Computed values

At the PBEsol level, VFeC in P3m1 (+1.6% uniaxial strain along [0001]) (remark: doubtful) shows a net magnetic moment of 0.38 μB/atom.
At the GLLB-SC level, cubic Al3InP4 in P-43m, cubic (+1% equibiaxial strain in (001), other strain components zero) shows a hole mass (harmonic mean over directions) of 0.382 m_e.
At the HSE06 level, KAgVF6 in F-43m shows a theoretical band gap of 0.79 eV.
At the PBEsol level, Sb in Im-3m shows a density of states within about 0.2 eV of the Fermi level of 0.604 states/eV per atom and a mean Fermi velocity of 14.54 10⁵ m/s.
According to PET-OMat-S (machine-learned potential), trigonal Al3P2As in P3m1, trigonal has a volume of 21.7 Å³/atom.
At the MACE-MPA-0 (machine-learned potential) level, monoclinic MoP2 (molybdenum diphosphide) in C2/m, monoclinic (-1% axial strain in the [010] direction) shows a volume of 14.7 Å³/atom.
At the r²SCAN level, orthorhombic SnGe2O6 in C222, orthorhombic (at a pressure of 4 GPa) shows a volume of 17.4 Å³/atom.
According to PBE, hexagonal Pt2Si3 in P63/mmc, hexagonal ((0001) plane strained biaxially by -1.5%) has a strain normal to the (0001) plane of 0.945 %.
According to PET-OMAD-S (machine-learned potential), rhombohedral BaSrTi2O6 (BST 50/50) in R3m, rhombohedral ((0001) plane strained biaxially by -2%) has an energy relative to the unstrained cell of 11.01 meV/atom and a mean in-plane stress, positive in tension of -7.407 GPa.
According to HSE06@PBE, monoclinic GeSi2N4 in P21/m, monoclinic (at a pressure of 5 GPa) has a theoretical smallest direct gap of 5.612 eV.
According to r2SCAN+rVV10, orthorhombic TiVGe2Si2 in F222, orthorhombic has a density of states within about 0.2 eV of the Fermi level of 0.321 states/eV per atom.
According to TPSS, hexagonal MoBiBr in P-6m2, hexagonal has a density of states within about 0.2 eV of the Fermi level of 1.016 states/eV per atom.
According to MACE-MPA-0 (machine-learned potential), Pb3SrNb2O9 in P-3m1 (remark: without LO-TO splitting) has a highest zone-center phonon frequency of 810 cm-1.
According to PBE, a freestanding sheet of CdCl2 (cadmium dichloride) (in-plane uniaxial ε = +1%, ⊥ shortest lattice translation) has a theoretical smallest direct gap of 3.859 eV.
At the WC level, tetragonal HfVO4 in P-4m2, tetragonal shows a net magnetic moment of 0.17 μB/atom.
At the r²SCAN level, hexagonal CdIn2GeO6 in P-6m2, hexagonal (at the lattice parameters of ZnIn2GeO6) shows a density of states within about 0.2 eV of the Fermi level of 0.085 states/eV per atom.
According to PBEsol, L12 ZnPt3 in Pm-3m has a theoretical band gap of 0.00 eV.
According to rev-vdW-DF2, trigonal AlBNAs in P3m1, trigonal (at the lattice parameters of AlBNP) (remark: doubtful) has a density of states within about 0.2 eV of the Fermi level of 0.217 states/eV per atom.
At the HSE06 level, Mo2WO9 in P-3m1 shows a theoretical smallest direct gap of 1.284 eV.
At the GW (G0W0 from PBE) level, ZrSnSe4 in P-3m1 shows a theoretical band gap of 0.92 eV.
According to PBEsol, orthorhombic In2GaN3 in Imm2, orthorhombic (remark: without LO-TO splitting) has a highest zone-center phonon frequency of 614 cm-1.
According to r²SCAN, fluorite-type cobalt disilicide (+1.6% equibiaxial strain in (001), other strain components zero) (remark: without LO-TO splitting) has a highest zone-center phonon frequency of 329 cm-1.
At the PBEsol level, a freestanding sheet of PdSeO3 (palladium(II) selenite) (biaxially strained in plane by +1.5%) shows an electron affinity of 4.17 eV.
At the PBEsol level, orthorhombic HfPtSi2 in Pmn21, orthorhombic (at the lattice parameters of TiPtSi2) shows a density of states within about 0.2 eV of the Fermi level of 0.290 states/eV per atom.